[r2SCAN+rVV10 on rev-vdW-DF2 geometries] bare Nb(110), ordered monolayer of the carboxylic acid C19H38O2 (R-COOH → RCOO* + ½ H2, R = octadecyl), 3.72 molecules per nm², 2 per cell (remark: not checked against measurements; a carboxylate has bent over, and binds through its carbon too): reaction energy per molecule (from the uncoated surface and the gas, negative if favourable) = -5.06 eV
[BEEF-vdW on rev-vdW-DF2 geometries] (110) face of bare tantalum, ordered monolayer of the alcohol C12H26O (R-OH → RO* + ½ H2, R = dodecyl), 4.35 molecules per nm², 1 per cell (remark: not checked against measurements): reaction energy per molecule (from the uncoated surface and the gas, negative if favourable) = -2.73 eV, work function of the uncoated surface = 5.01 eV